PBEsol on r2SCAN+rVV10 geometries gives a free-standing (001) film of 6 cation layers cut from polar orthorhombic (Pca21) ZrO2 (polar axis c, at +1.5% biaxial strain, bare, faces named by its polarization as cut) (remark: not checked against measurements) an energy of the equally strained crystal that it was cut from relative to the bulk monoclinic (P21/c) phase without strain of 78.6 meV per cation.
r2SCAN+rVV10 on rescaled rev-vdW-DF2 geometries predicts that Br substituting for one Sc atom at a depth of 2.6 Å in Sc-terminated ScSi(010) (axes c < a < b, Br relaxes off the site) (remark: the same calculation in rev-vdW-DF2 missed its lab check on pure metals; run without spin, though it may be magnetic; reference state: run without spin, though it may be magnetic; reference state: metastable, as a structure with a displaced host atom lies lower) has a segregation energy (from the like site 4.8 Å deep, negative if this site is favored) of 0.04 eV.
r2SCAN gives a single F atom inserted into amorphous TiSi (one cell, deepest site, neighbors: Ti (2.07 Å), Ti (2.12 Å), Ti (2.13 Å), Ti (2.16 Å), ZPE excluded) (remark: not checked against measurements; a site's energy may be too low, if the glass itself settled; a most stable site has a host atom moved to another place, and a lower one may have been missed; a learned potential made the glass) a solution energy at the most stable site (per atom, from F2 gas) of -3.32 eV.
PBEsol predicts that Zr-doped Sr3Ti2O7 (Ruddlesden-Popper phase, 1 Ti replaced per 2 formula units) (stress-free, space group C2, the ideal Ruddlesden-Popper cell's axes a ≤ b, single domain at 0 K and fixed strain) (remark: the same calculation in r2SCAN+rVV10 missed its lab check; a very soft mode makes the permittivity uncertain along one axis; functionals disagree over twofold along one direction; the cell is polar, so this may be a frozen ferroelectric's response; its symmetry isn't settled) has a lower bound on the mean static permittivity of 200, a lower bound on the static permittivity along a of 290, a lower bound on the static permittivity along b of 290 and a static permittivity along c of 28.2.
HSE06 on r2SCAN geometries gives 4H-SiC:Te (P63mc, [Te] = 1.3×10²¹ cm⁻³, 2.78% of C sites) (periodic array of neutral dopants, site beside 4 Si (hexagonal), at the undoped r2SCAN lattice, site symmetry m, no spin-orbit coupling) (remark: not checked against measurements; another form is close in energy, and other methods may prefer it; one dopant per cell can't show mixed charge states) a number of free carriers per dopant in the host's bands of 0.00.
r2SCAN+rVV10 predicts that the reaction 1/2 F2(g) → F(surface) on TiN(111), with a full layer of O in the places of the next N, after adsorbing 9.7 F per nm² (0.93 nm² supercell) (remark: not checked against measurements; a rebuilt layer, which a real surface needn't reach) has a mean reaction energy (from zero up to this coverage) of -3.77 eV and a mean reaction energy (from 6.5 per nm² up to this coverage) of -3.70 eV.
HSE06 on r2SCAN geometries predicts that a Zn atom (bonded to 4 O; 2.86 Å from the defect) at an O vacancy holding two H (charge +2; as one H on metal and a hydroxyl; the missing O was bonded to 2 Ga and 1 Zn; nearest metals Ga at 1.9 Å, Ga at 2.0 Å, Zn at 2.9 Å, Ga at 3.3 Å and Ga at 3.3 Å) in a-InGaZnO (In:Ga:Zn = 1:3:2) (remark: such values missed their lab check; a learned potential made the glass) has a quadrupole coupling C_Q of ⁶⁷Zn of 34.5 MHz.
transition-state theory on CCSD(T)//PBE0-D3(BJ) gives the gas-phase reaction TiF4 + H2S → TiF3(SH) + HF (remark: not checked against measurements; the barrier from the reactants' complex may be much higher) a log10 of the rate per molecule in s⁻¹ under 100 Pa of the co-reactant (200 °C) of -6.1, a log10 of the rate per molecule in s⁻¹ under 100 Pa of the co-reactant (300 °C) of -4.4 and a log10 of the rate per molecule in s⁻¹ under 100 Pa of the co-reactant (400 °C) of -3.3.
r2SCAN predicts that beta-Ga2O3 (C2/m) containing 3.2×10²¹ indium atoms per cubic centimeter in place of 8.33% of its gallium atoms (neutral dopant in a periodic supercell, site coordinated by 6 O, undoped r2SCAN lattice parameters, without SOC) (remark: not checked against measurements) has a number of free carriers per dopant in the host's bands of 0.00.
HSE06-D3(BJ)//r2SCAN+rVV10 with a ωB97M-V cluster correction predicts that the reaction Cl(g) + H* → HCl(g) (abstraction by a radical) at a surface Ge atom next to Ge on H-covered Si(001)-2×1 (2.36 nm² cell) (remark: not checked against measurements) has a reaction energy (from the separated reactants to the separated products) of -1.35 eV, a reaction energy (from the separated reactants to the adsorbed products, before desorption) of -1.54 eV and a desorption energy of the gaseous product of 0.19 eV.
r2SCAN gives Ag (Fm-3m) (in shear on (001) along [100], other stresses relaxed) a strain normal to the plane (at 1.4% shear strain) of 0.0 %, a strain normal to the plane (at 3.5% shear strain) of 0.5 %, a strain normal to the plane (at 7% shear strain) of 1.6 %, a strain normal to the plane (at 8.8% shear strain) of 2.3 %, a strain normal to the plane (at 10.5% shear strain) of 3.1 % and a strain normal to the plane (at 11.4% shear strain) of 3.6 %.
PBE0-D3(BJ)//ωB97X-D3(BJ) gives the gas-phase bond fission of SiH2F2 yielding SiH2F + F (remark: not checked against measurements) a bond dissociation energy at 0 K of 6.54 eV.
LAK on r2SCAN geometries predicts that an O atom (bonded to 2 In, 1 Ga and 1 Zn; to 2 In and 1 Ga without the defect; 3.46 Å from the defect) at an O vacancy (charge 0; the missing O was bonded to 1 In and 3 Zn; nearest metals In at 1.6 Å, Zn at 1.8 Å, Zn at 2.3 Å, Zn at 2.4 Å and Ga at 3.6 Å) in a-InGaZnO (In:Ga:Zn = 1:1:2) (remark: such values missed their lab check; a learned potential made the glass) has a quadrupole coupling C_Q of ¹⁷O of 3.98 MHz.
HSE06 on r2SCAN geometries gives an In atom (neighbours O at 2.06, 2.10, 2.11, 2.27 and 2.27 Å; nearest metal Zn at 3.03 Å; 2.48 Å from the defect) at an O vacancy (charge +1; the missing O was bonded to 3 In and 1 Zn; nearest metals In at 2.3 Å, Zn at 2.5 Å, In at 2.5 Å, In at 2.6 Å and In at 3.0 Å) in a-InGaZnO (In:Ga:Zn = 1:3:6) (remark: not checked against measurements; a learned potential made the glass; it may ionize in a larger cell; this method's Ga and In couplings were 30 to 70% too small in two measured radicals; the isotropic part lacks core polarization; this form is never the stable one in HSE06) an isotropic ¹¹⁵In hyperfine coupling of 121 MHz, a principal ¹¹⁵In hyperfine value (smallest in size) of 119 MHz, a principal ¹¹⁵In hyperfine value (middle in size) of 120 MHz and a principal ¹¹⁵In hyperfine value (largest in size) of 125 MHz.
LAK on r2SCAN geometries predicts that Ge-site-doped SiGe (F-43m) with 8.7×10²⁰ Sb atoms per cm³ (3.7% of that sublattice) (ordered alloy supercell, periodic charge-neutral doping, pristine r2SCAN lattice constants, SOC not included) (remark: the same calculation in HSE06 missed its lab check) has a calculated change in the band gap on doping (between the host-like band edges) of -0.015 eV.
r2SCAN+rVV10 gives NO* on m-HfO2(001) fluorinated with 7.6 bridging F per nm² (adsorbed as the whole molecule, 0.95 per square nanometre) (remark: not checked against measurements; one of several forms of this termination; the surface is metastable, as it has a lower form) an adsorption energy (negative if bound) of -0.62 eV.
PW6B95-D3(BJ)//ωB97X-D3(BJ) gives the reaction Co(CH2CHCH2)(CO)3(g) + SiH4(g) → Co(SiH3)(CO)3(g) + CH3CHCH2(g) (remark: not checked against measurements; part of the path wasn't followed, so the barrier may be higher) an activation enthalpy at 298 K (from separated reactants, singlet path) of 99.8 kJ/mol.
ωB97X-D3(BJ) predicts that gaseous Sn(SH)2 (name: bis(sulfanyl)tin) has a Hirshfeld charge on the Sn atom of 0.32 e and a Hirshfeld charge on each sulfanyl ligand of -0.16 e.
HSE06 predicts that interstitial H near the interface of amorphous Al2O3 on amorphous InGa3Zn2O8 (0.6 Å into the amorphous InGa3Zn2O8 from interface 1, bonded to 1 O at charge +1, bonded to 1 Ga + 1 Zn at charge -1) (remark: one site in one model; one charge is only metastable; its depth differs with its charge; this method missed its lab check; includes rebonding) has a mass-weighted displacement ΔQ between the charge states (+1/-1) of 23.1 amu^½ Å.
r2SCAN+rVV10 gives yttrium-doped wurtzite GaN (8.33% of cation sites) ((0001) layer under equibiaxial strain of +3%, one Ga44Y4N48 special quasi-random cell, domain-wall-free polarity inversion through the h-BN-like layered structure) a volume per cation site (at the transition state) of 22.99 Å³, a c/a ratio (at the transition state) of 1.440 and a calculated band gap (at the transition state) of 1.85 eV.
LAK + Boltzmann transport with a constant mean free path predicts that tetragonal ZrIn3 (I4/mmm, no. 139) (at the r2SCAN equilibrium geometry) (remark: not checked against measurements) has a transverse orbital magnetoresistance Δρ/ρ (averaged over three axes, with field times mean free path at 100 T nm) of 1.4 %, a transverse orbital magnetoresistance Δρ/ρ (averaged over three axes, with field times mean free path at 1000 T nm) of 45 %, a longitudinal orbital magnetoresistance Δρ/ρ (averaged over three axes, with field times mean free path at 100 T nm) of 0.96 % and a longitudinal orbital magnetoresistance Δρ/ρ (averaged over three axes, with field times mean free path at 1000 T nm) of 27 %.
PBE0-D3(BJ)//ωB97X-D3(BJ) predicts that the gas-phase dissociative ionization e⁻ + MoI → Mo⁺ + I + 2 e⁻ (remark: not checked against measurements; includes a large, rough spin-orbit shift) has a thermochemical threshold energy at 0 K of 9.79 eV.
PBEsol + Landauer transport gives Co-doped Σ5 (210)[001] symmetric tilt grain boundary in fcc Rh (solute in place of Rh, solute density per area 6.19 nm⁻²) (remark: the same calculation in r2SCAN missed its lab check on pure metals' clean boundaries; what a magnetic solute adds depends strongly on the functional; may not be converged) a specific resistance added to the clean boundary's of 0.167 fΩ m², a specific resistance of 0.485 fΩ m², a mean electron reflection probability of 53.2 % and a Landauer conductance per area of 1.097 ×10¹⁵ S/m².
rev-vdW-DF2 gives the reaction Al(N(CH3)2)3* + TaF5* → Al(N(CH3)2)3F* + TaF4* on Al-terminated Al3Ta(110) (remark: the barrier may be too low, as DFT didn't follow the whole path) a Ta-F distance in the transition state (breaking bond) of 3.40 Å, a Al-F distance in the transition state (forming bond) of 2.27 Å, a magnitude of the transition state's imaginary frequency (rigid slab) of 39 cm-1, a net Bader charge on the adsorbate in the transition state of -2.81 e and a zero-point correction to the forward barrier of -0.01 eV.